Simulation summary

When an O atom (bonded to 3 Zn; 1.53 Å from the defect) at interstitial H (charge +1; as a hydroxyl; nearest metals Zn at 2.3 Å, Zn at 2.4 Å, In at 2.4 Å, Zn at 2.4 Å and In at 2.8 Å) in a-In-Zn-O (cation ratio In:Zn = 1:2) is calculated with LAK on r²SCAN geometries (remark: such values missed their lab check; a learned potential made the glass), the oxygen-17 quadrupolar coupling C_Q is 3.22 MHz.
When the second transition state in the aqueous cleavage of the Si-N bond of Si(OH)3-NHCH3 (a cluster model of SiCN) by acid hydrolysis with H3O⁺ (3 further explicit waters, etchant at 1 mol/L, associative path; at this point: Si-N breaks and H transfer) is calculated with ωB97M-V/SMD//B3LYP-D4, the Si–N(leaving group) Wiberg bond index is 0.16, the IAO charge on the central Si atom is 1.92 e and the IAO partial charge of the leaving nitrogen atom is -0.67 e.
We ran r²SCAN molecular dynamics on the Si primary knock-on atom (PKA) in Si (Fd-3m) (144-atom simulation box at 0 K, 4 bonded Si neighbours, knock-on along [-1 -0.32 -0.49] at 54° to the direction towards one of them, Si atom 4.5 Å forward along the recoil axis and 0.6 Å off it) and found that its greatest distance of the primary recoil atom from its original site for an initial kinetic energy of 6.91 eV is 2.06 Å, its greatest distance of the primary recoil atom from its original site for an initial kinetic energy of 8.29 eV is 2.41 Å, its greatest distance of the primary recoil atom from its original site for an initial kinetic energy of 9.95 eV is 2.75 Å, its greatest distance of the primary recoil atom from its original site for an initial kinetic energy of 11.9 eV is 3.10 Å, its greatest distance of the primary recoil atom from its original site for an initial kinetic energy of 14.3 eV is 3.74 Å and its greatest distance of the primary recoil atom from its original site for an initial kinetic energy of 15.7 eV is 4.99 Å.
We ran optB88-vdW//rev-vdW-DF2 on MoOF4(a) → MoF4(a) + O(a) on the Mo(110) facet (remark: this method puts whole depositions too far uphill) and found that its reaction energy at infinite separation of the adsorbed species is -0.93 eV.
We ran r²SCAN on an O atom (bonded to 1 In, 1 Ga and 1 Zn; 3.35 Å from the defect) at interstitial H (charge +1; as a hydroxyl; nearest metals In at 2.6 Å, Ga at 2.6 Å, In at 3.0 Å, Ga at 3.0 Å and Zn at 3.5 Å) in InGaZnO4 (amorphous, low density, 5.53 g/cm³) (remark: not checked against measurements; a learned potential made the glass; includes a lasting rearrangement of the glass; without the cell's charged background, about 0.2 eV higher per unit of positive charge; with the core hole its sign may differ) and found that its initial-state O 1s core-level shift (CLS) from the mean O binding energy in the defect-free film is -0.40 eV and its O 1s binding energy shift without final-state effects, relative to the same atom in the absence of the defect is -0.01 eV.
We ran rev-vdW-DF2 on CH3CH(CH3)NC(CH3)O/Cu(111) and found that its smallest bond length between O of the adsorbate and Cu of the surface is 2.11 Å, its smallest bond length between N of the adsorbate and Cu of the surface is 2.03 Å, its length of the longest C-C bond within the adsorbed species is 1.53 Å, its d(C–O) in the adsorbate is 1.31 Å and its maximum C-N bond length within the adsorbate is 1.47 Å.
When a Ga atom (bonded to 4 O; 2.46 Å from the defect) at interstitial H (charge +1; as a hydroxyl; nearest metals Ga at 2.4 Å, Ga at 2.5 Å, Ga at 2.8 Å, Ga at 3.3 Å and Ga at 3.3 Å) in amorphous Ga2O3 (a-Ga2O3) is calculated with r²SCAN (remark: such values missed their lab check; a learned potential made the glass; includes a lasting rearrangement of the glass), the NQCC C_Q for Ga-71 is -27.5 MHz and the ηQ is 0.12.
When yttrium substituting for carbon (YC) in 4H-SiC (4H, Y_C(k), q = +3, Y atom relaxed off-site, akin to an Y_i–vacancy complex) is calculated with HSE06 (partly with r²SCAN force constants) + T-matrix (remark: not checked against measurements; the defect's scattering is probably a little low; a weak resonance can come from the cell's size; from a small supercell, whose images affect the defect strongly), the frequency of resonant phonon scattering is 3.9 THz.
When t-HfO2 (space group P42/nmc) co-doped with 12.5% Gd and 6.25% Ge on cation sites plus 3.12% compensating V_O per O site (fully relaxed, single Hf26Gd4Ge2O62 SQS) is calculated with HSE06 (remark: not checked against measurements; the tetragonal cell is distorted, and is tetragonal only on average), the shortest axis of the pseudocubic unit cell is 5.100 Å, the median of the three pseudocubic lattice parameters is 5.139 Å and the long-axis lattice parameter of the pseudocubic cell is 5.143 Å.
When a tellurium substitutional (TeGe) in α-Ge (charge +2, defect conc. 1E20 cm-3, w/o free-carrier scattering) is calculated with HSE06 (partly with r²SCAN force constants) + T-matrix and Boltzmann transport (remark: the same calculation in r2SCAN missed its lab check on dopants that give free carriers; from a small supercell, whose images affect the defect strongly), the lattice thermal conductivity at 300 K with defect scattering from the mass difference only is 56.1 W/mK and the LTC at 300 K with the defect modelled solely by changes in interatomic force constants is 55.3 W/mK.
We ran ωB97X-D3(BJ) on gaseous PFCl (name: chlorofluorophosphorus) and found that its harmonic normal-mode frequency no. 1 of 3 counted from the lowest is 282 cm^-1, its harmonic normal-mode frequency no. 2 of 3 counted from the lowest is 556 cm^-1 and its harmonic normal-mode frequency no. 3 of 3 counted from the lowest is 853 cm^-1.
When a single Rh adatom at a B step (with a triangular microfacet), with Co in every second site of its edge, of Rh(111) is calculated with PBEsol (remark: the added element's arrangement is assumed), the shortest distance to an Rh atom at the bottom of the step is 2.50 Å, the Bader partial charge at the base of the step is -0.07 e and the Hirshfeld local magnetic moment magnitude at the bottom of the step is 0.40 μ_B.